amorphous multicomponent oxide with In, Ga and Zn cations in a mole ratio of 1:1:2, Ga atom (bonded to 4 O; 3.93 Å from the defect) at interstitial H (charge +1; as a hydroxyl; nearest metals In at 2.5 Å, Zn at 2.5 Å, Zn at 2.5 Å, Ga at 2.9 Å and In at 3.2 Å) / DFT-r2SCAN (remark: not checked against measurements; a learned potential made the glass; without the cell's charged background, about 0.2 eV higher per unit of positive charge; with the core hole its sign may differ) / ΔE_B(Ga 1s, initial state) with respect to the pristine-film Ga average: 0.38 eV / initial-state Ga 1s core-level binding energy shift relative to the same atom in the defect-free structure: 0.09 eV